Calculated properties

Compound & Symmetry & Case & Theory & Density of states N(E) averaged over approximately E$_{F}$ ± 0.4 eV [states/eV per atom] \\
\hline
Y$_{7}$Ga$_{3}$N$_{2}$ & P2/m & substitutional aluminum impurity at the gallium site (16-fold site), 1 of 6 replaced & SG4 & 0.468 \\